Simulation summary

formula	symmetry	system	theory	remark	result
Sc4Cu3Ag3	Amm2	-	r2SCAN+SOC	-	D(E) averaged from about 0.4 eV below to about 0.4 eV above E_F 0.604 states/eV per atom
Ca3Ni3Ga8	#2	-	GGA-PBEsol	-	D(E) averaged from about 0.4 eV below to about 0.4 eV above E_F 0.365 states/eV per atom
cubic Laves phase TiCo2	-	-	GGA-PBEsol	-	D(E) averaged from about 0.4 eV below to about 0.4 eV above E_F 1.404 states/eV per atom; largest single-site spin moment (m_max) 0.000 μB
Sr2ScZrO6	#12	N_O center (3-fold site), substitution level 1/18	GGA-PBEsol	-	D(E) averaged from about 0.4 eV below to about 0.4 eV above E_F 0.670 states/eV per atom
ScPtGa	#187	Mg_Sc center, substitution level 1/12	HSE	-	D(E) averaged from about 0.4 eV below to about 0.4 eV above E_F 0.424 states/eV per atom
LaScAl4	#12	neutral V_Sc center, 36-atom simulation cell	HSE03+SOC	-	D(E) averaged from about 0.4 eV below to about 0.4 eV above E_F 0.469 states/eV per atom
BaMgPt2Zn	#119	Ir_Pt center, substitution level 1/10	r²SCAN	-	D(E) averaged from about 0.4 eV below to about 0.4 eV above E_F 0.337 states/eV per atom
Ti8C4NO3	#166	neutral N_C center (site 2 of 2), 32-atom simulation cell	HSE	-	D(E) averaged from about 0.4 eV below to about 0.4 eV above E_F 0.295 states/eV per atom
Mg3Ga13	#38	-	LDA	doubtful	D(E) averaged from about 0.4 eV below to about 0.4 eV above E_F 0.407 states/eV per atom
Au4ZnGe	#70	-	optPBE-vdW	-	D(E) averaged from about 0.4 eV below to about 0.4 eV above E_F 0.364 states/eV per atom
Ir2AuSi2	#139	As_Si center, substitution level 1/18	r²SCAN	-	D(E) averaged from about 0.4 eV below to about 0.4 eV above E_F 0.181 states/eV per atom
Ta5NbW3Ru3	#6	neutral Ta_Ru center (site 3 of 3), 24-atom simulation cell	GGA-PBEsol	-	D(E) averaged from about 0.4 eV below to about 0.4 eV above E_F 0.486 states/eV per atom
Rh3NiGa2	P4/mmm	Ge substituting for Ga, 1 in 8	HSE12	doubtful: the cell isn't fully relaxed	D(E) averaged from about 0.4 eV below to about 0.4 eV above E_F 0.204 states/eV per atom; spin polarization near E_F -32.14 %; cell spin magnetic moment 6.835 μB; largest single-site spin moment (m_max) 1.463 μB
Ti2Zn3Al3	#47	neutral V_Al center (site 2 of 3), 32-atom simulation cell	AM05	doubtful: the average over energy may be far from the value at the Fermi level itself, and can even change the other way	D(E) averaged from about 0.4 eV below to about 0.4 eV above E_F 0.453 states/eV per atom
Sn3PtS5Te3	#8	neutral O_i center, 24-atom simulation cell	rVV10	-	D(E) averaged from about 0.4 eV below to about 0.4 eV above E_F 0.239 states/eV per atom
Au5Ag2Zn5	C2/m	-	GGA-PBEsol	-	D(E) averaged from about 0.4 eV below to about 0.4 eV above E_F 0.285 states/eV per atom